| Compound | Case | Theory | Remark | I$_{IR}$ per cell (in-plane, x + y) [km/mol] |
|---|---|---|---|---|
| amorphous SiO2 with 4.1 OH per nm² | band of the bend of OH bonded to Si (one mode per cell) at the reacting site after the step O-H* + O-SiMe2(NMe2)* → (O)2SiMe2* + HNMe2 (earlier: SiMe2(NMe2)2 binds at O-H and loses NMe2 as HNMe2), 1.5 nm² cell | DFT-PBEsol | not checked against measurements; one small patch, and a learned potential made the glass; the product may have lower forms; rough, from few k-points | 230 |